Compound; System; Method; Remark; Energy change from the stoichiometric interface (relative to O2 and H2 at 0 K, uncorrected) [eV per OH added]
Ru/o-Hf0.5Zr0.5O2/Ru stack in short circuit ((111)-oriented Pca2_1 film, (0001)-oriented metal); 6 cation planes thick, ordered alloy, hcp Ru strained to fit the film, abrupt single-domain model, polarization counted from cubic fluorite, with 1/2 O added and 1/2 H added for each outermost cation at its top interface, polarized toward the top interface; PBEsol with a finer k-mesh on r²SCAN+rVV10 geometries; "not checked against measurements; the film became distorted at an interface; includes any change in the interface's reconstruction"; -3.26
a shorted capacitor of polar (Pca21) Hf0.5Zr0.5O2 (001) between Mo(110) electrodes; 8 cation planes thick, ordered alloy, bcc Mo strained to fit the film, abrupt single-domain model, polarization counted from cubic fluorite, with 1/2 O added and 1/2 H added for each outermost cation at its top interface, polarized toward the top interface; PBEsol on r²SCAN+rVV10 geometries; "not checked against measurements; includes any change in the interface's reconstruction"; -4.47